Simulation summary

Crystal	Functional	Remark	Effective work function (EWF) [eV]
In deposited on HfSiO4	DFT (r2SCAN)	a learned potential made the glass; this method failed a lab check: effective work function on HfO₂	4.242
crystalline MoNb on amorphous HfO2 with 2 O/nm² between them	DFT (r2SCAN)	a learned potential made the glass; this method failed its lab check	3.962